First-principles data

| Formula | Space group | Theory | Remark | Energy of mixing from PbI2 and SnI2 in the P-3m1 structure [meV/atom] |
|---|---|---|---|---|
| SnPbI4 | P2/m | PBEsol+D3(BJ) | doubtful: it includes the strain energy of another functional's geometry | 0.377 |